First-principles data

Within r²SCAN, an O atom (bonded to 1 In and 2 Ga; 3.03 Å from the defect) at an O vacancy holding one H (charge -1; as H on metal; the missing O was bonded to 1 In and 2 Ga; nearest metals Ga at 1.6 Å, Ga at 1.8 Å, In at 2.3 Å, Zn at 3.2 Å and Zn at 3.2 Å) in amorphous InGaZnO4 of low density (4.75 g/cm³) (remark: not checked against measurements; a learned potential made the glass; metals trap two of the electrons, and in HSE06 such forms are almost never as stable as charge +1; without the cell's charged background, about 0.2 eV higher per unit of positive charge; with the core hole its sign may differ) is found to have an initial-state O 1s core-level shift (CLS) from the mean O binding energy in the defect-free film of 0.56 eV and an O 1s binding energy shift in the initial-state approximation, relative to the same atom without the defect of 0.05 eV.